formula & space group & method & result \\
\hline
RbKNa2Li12Si4O16 & I4/m & r²SCAN & conduction-band density-of-states effective mass 0.54 m0; effective density of states for electrons at T = 300 K 1e+19 per cm³; CB1–CB2 separation 1.16 eV; hole mass 4.6 m0; m*_DOS,h 5.8 m0; N_V (300 K) 3.5e+20 per cm³ \\
BaAc2MnS5 & I4/mcm & r2SCAN+rVV10 & CBM effective mass 0.54 m0 \\